Simulation summary

- OsO2 [P42/mnm], (001) surface, 6.4 Å film: DFT-PBEsol surface energy 2.34 J/m2
- greenockite (cadmium sulfide), (11-20)-oriented surface, 6.3 Å thick layer: DFT-PBE surface energy 0.35 J/m2
- Heusler TiRu2Al(110) surface [Fm-3m], 8.5 Å thick layer: DFT-r2SCAN (remark: doubtful: it includes the strain energy of another functional's geometry) surface energy 2.49 J/m2
- hexagonal close-packed nickel(0001) surface, 4.1 Å thick layer: EAM (force field) surface energy 1.43 J/m2; vs observed: Ni (Fm-3m): mean surface energy 2.28 J/m² (crystal-vapor)
- NbSiAs(100) surface [P4/nmm], 3.5 Å thick layer: DFT-PBEsol surface energy 2.03 J/m2
- KF [Fm-3m], (001) surface, 8.1 Å film: DFT-PBEsol surface energy 0.26 J/m2
- half-Heusler ZrCoBi(110) surface, 11.0 Å thick layer: DFT-r2SCAN surface energy 1.59 J/m2
- MgZnO2(11-20) surface [P-6m2], 7.0 Å thick layer: rigid-ion Morse (force field) surface energy 1.15 J/m2
- WCoB(001) surface [Pnma], 13.1 Å thick layer: DFT-PBE (remark: doubtful: it includes the strain energy of another functional's geometry) surface energy 4.04 J/m2
- tetragonal BaZn2As2(101) surface, 11.7 Å thick layer: r²SCAN+D3(BJ) (remark: doubtful: it includes the strain energy of another functional's geometry) surface energy 0.82 J/m2
- NaCl-type lutetium bismuthide(001) surface, 9.2 Å thick layer: vdW-DF-cx surface energy 0.76 J/m2
- Sr2MgB2S6 [C2/m], (100) surface, 14.5 Å film: PET-OMAD-S+D3(BJ) (machine-learned potential) surface energy 0.76 J/m2
- α-Sr2CrO4(001) surface, 18.8 Å thick layer: DFT-PBE (remark: doubtful: it includes the strain energy of another functional's geometry) surface energy 0.62 J/m2
- W2Mo(110) surface [Cmme], 6.4 Å thick layer: DFT (LDA) surface energy 3.83 J/m2
- Cu3Ni(111) surface [Pm-3m], 4.1 Å thick layer: DFT-PBE surface energy 1.90 J/m2
- tantalum diarsenide (TaAs2) [C2/m], (001)-oriented surface, 13.5 Å thick layer: optB88-vdW (remark: doubtful: it includes the strain energy of another functional's geometry) surface energy 1.91 J/m2